First-principles data

1. NaTi2W2N5 (R-3m, No. 166): r²SCAN E_form -1.1 eV per atom
2. Mg2CdS3 (Cmc21): r²SCAN+rVV10 E_form -1.4 eV per atom
3. PaTa (P4/nmm, No. 129): r²SCAN E_form 0.1 eV per atom
4. CsGe2Ta8Te8 (C222, No. 21), nonmagnetic calculation: r²SCAN+rVV10 E_form -0.5 eV per atom
5. dipotassium dimolybdate (P-1, No. 2): GGA-PBEsol E_form -2.1 eV per atom
6. AgPt3F18 (R-3, No. 148): r²SCAN E_form -1.3 eV per atom
7. Nb15VMn15Be (R3m, No. 160): r²SCAN E_form 0.0 eV per atom
8. Cd4Te3Se (I-42m, No. 121): r²SCANh E_form -0.7 eV per atom
9. Ti3Ge7WTcF32 (Cm, No. 8): r²SCAN+U+rVV10 E_form -2.7 eV per atom
10. RbB5C (P31, No. 144): r²SCAN+rVV10 E_form -0.1 eV per atom
11. Zr3TaN4 (P4/mmm, No. 123): r²SCAN E_form -1.7 eV per atom
12. TaTe2Cl6 (P-1): r²SCAN+rVV10 E_form -1.2 eV per atom